Calculated properties

With DFT (PBE), we obtain for O₅TaV (space group Pmn2₁) a formation energy of -2.57 eV per atom.

Calculations on CuInNa₂P₂ (space group P-4m2) with MS2 yield a formation energy of -0.29 eV per atom.

With PET-OMat-S (machine-learned potential), we obtain for Mn6In2CN (space group P4/mmm) a formation energy of -0.12 eV per atom.

With DFT (PBE), we obtain for N₂WZr (space group P-3m1) a formation energy of -0.77 eV per atom.

Calculations on Co₄Fe₅V (space group P4/mmm) with DFT (PBEsol) (remark: doubtful) yield a formation energy of -0.04 eV per atom.

Calculations on HfSSe (space group P2₁/m) with r2SCAN+D3(BJ) yield a formation energy of -1.73 eV per atom.

Calculations on K₂LaLuTe₄ (space group C2/m) with DFT (PBE) yield a formation energy of -1.43 eV per atom.

With DFT (r2SCAN), we obtain for Al₂As₃Ga₄P₃ (space group P3m1) a formation energy of -0.54 eV per atom.